{"formula": "NaKSe(011)", "sg": "Pnma, No. 62", "xc": "r²SCAN+rVV10", "γ_surf [J m⁻²]": 0.46}
{"formula": "Li2C2", "sg": "Immm", "xc": "HSE06", "calculated lowest direct bandgap [eV]": 4.76, "calculated density [g/cc]": 1.36, "ΔE vs. competing phases [meV per atom]": 24, "experiment": "density = 1.3 g/cm³ (orthorhombic)"}